We ran DFT (r2SCAN) on ScPdAg2 in Pmmn and found that its nearest-neighbour Ag–Ag distance is 2.72 Å and its dNN(Sc–Pd) is 2.75 Å.

When Tl3VBr7 in C2 is calculated with r2SCAN+U+rVV10, the dNN(V–Br) is 2.50 Å and the dNN(Tl–Br) is 2.87 Å.

We ran r2SCAN+rVV10 on Sr3BiS4 in I4/mmm, no. 139 and found that its dNN(Bi–S) is 2.91 Å and its dNN(Sr–S) is 2.96 Å.

When UCo2Ge2 in C2/m, no. 12 is calculated with DFT (r2SCAN), the dNN(Co–Ge) is 2.30 Å and the dNN(U–Co) is 2.91 Å.

When MgNiRhGe in F-43m, no. 216 is calculated with DFT (r2SCAN), the dNN(Mg–Ni) is 2.59 Å, the dNN(Mg–Rh) is 2.59 Å and the dNN(Ni–Ge) is 2.59 Å.

We ran DFT (r2SCAN) on Sr3Ca2Al9 in R-3m, no. 166 and found that its nearest-neighbour Al–Al distance is 2.68 Å, its dNN(Ca–Al) is 3.16 Å and its dNN(Sr–Al) is 3.37 Å.

When Ta4AlP in P4/mcc, no. 124 is calculated with DFT (r2SCAN), the dNN(Ta–P) is 2.56 Å and the nearest-neighbour Al–Al distance is 2.57 Å.

We ran r2SCAN+rVV10 on Cs2SeBr2Cl4 in I4/mmm, no. 139 and found that its dNN(Se–Cl) is 2.42 Å, its dNN(Se–Br) is 2.58 Å and its dNN(Cs–Cl) is 3.65 Å.

We ran DFT (r2SCAN) on RaMgSi in P4/nmm, no. 129 and found that its dNN(Mg–Si) is 2.83 Å and its dNN(Ra–Si) is 3.53 Å.

When C21H15ClO2S in P-1, no. 2 is calculated with r2SCAN+rVV10, the dNN(C–H) is 1.08 Å, the dNN(C–O) is 1.36 Å, the nearest-neighbour C–C distance is 1.38 Å, the dNN(O–S) is 1.49 Å and the dNN(C–Cl) is 1.74 Å.

We ran r2SCAN+U on NaScVCl6 in P-31c, no. 163 and found that its dNN(Sc–Cl) is 2.50 Å, its dNN(V–Cl) is 2.50 Å and its dNN(Na–Cl) is 2.82 Å.

We ran DFT (r2SCAN) on Rb2WO4 in C2/m and found that its dNN(W–O) is 1.78 Å and its dNN(Rb–O) is 2.82 Å.

We ran DFT (r2SCAN) on MgZn5Ga6 in P2/m and found that its nearest-neighbour Zn–Zn distance is 2.73 Å, its nearest-neighbour Ga–Ga distance is 2.79 Å, its dNN(Zn–Ga) is 2.80 Å and its dNN(Mg–Ga) is 2.83 Å.

We ran DFT (r2SCAN) on Ba4Rh3O10 in P21/c, no. 14 and found that its dNN(Rh–O) is 1.92 Å and its dNN(Ba–O) is 2.61 Å.

We ran DFT (r2SCAN) on Hf7SiO16 in P1 and found that its dNN(Si–O) is 1.72 Å and its dNN(Hf–O) is 1.98 Å.

We ran r2SCAN+rVV10 on BaLaAuTe3 in Pnma, no. 62 and found that its dNN(Au–Te) is 2.76 Å, its dNN(La–Te) is 3.18 Å and its dNN(Ba–Te) is 3.48 Å.

We ran DFT (r2SCAN) on Sr3Pd4Si4 in Immm, no. 71 and found that its nearest-neighbour Si–Si distance is 2.34 Å, its dNN(Pd–Si) is 2.46 Å, its dNN(Sr–Si) is 3.25 Å and its dNN(Sr–Pd) is 3.27 Å.

We ran DFT (r2SCAN) on Sc9Sn3N2 in P-3m1, no. 164 and found that its dNN(Sc–N) is 2.22 Å and its dNN(Sc–Sn) is 3.15 Å.

We ran r2SCAN+rVV10 on SrCa5Br12 in C2/m and found that its dNN(Ca–Br) is 2.89 Å and its dNN(Sr–Br) is 3.03 Å.

When AgCr(PO4)2 in P-1 is calculated with r2SCAN+U, the dNN(P–O) is 1.52 Å, the dNN(Cr–O) is 1.83 Å and the dNN(Ag–O) is 2.11 Å.

We ran r2SCAN+rVV10 on Y2SnCl8 in C2/m and found that its dNN(Y–Cl) is 2.66 Å and its dNN(Sn–Cl) is 2.79 Å.

We ran DFT (r2SCAN) on NaCmMo2O8 in I-4, no. 82 and found that its dNN(Mo–O) is 1.78 Å, its Cm–O nearest-neighbor distance is 2.43 Å and its dNN(Na–O) is 2.49 Å.

We ran r2SCAN+rVV10 on TbErSe2Br2 in Pmm2, no. 25 and found that its dNN(Er–Br) is 2.78 Å, its dNN(Tb–Br) is 2.81 Å, its dNN(Er–Se) is 2.82 Å and its dNN(Tb–Se) is 2.82 Å.

When ZrTi2Bi in Cmcm, no. 63 is calculated with DFT (r2SCAN), the nearest-neighbour Ti–Ti distance is 2.83 Å, the dNN(Ti–Bi) is 2.95 Å and the dNN(Zr–Bi) is 2.99 Å.